Crystal & Symmetry & Functional & Elastic constant C44 [GPa] & Poisson's ratio (Hill average) & Longitudinal speed of sound in a polycrystal [km/s] & Transverse speed of sound in a polycrystal [km/s] & Elastic Debye temperature [K] \\
\hline
Rb$_3$OI & Pm-3m & DFT (LDA) & 10.86 & 0.248 & 3.149 & 1.823 & 189.6 \\
ScIrSn & F-43m & DFT (LDA) & 32.97 & 0.372 & 4.409 & 1.993 & 245.3 \\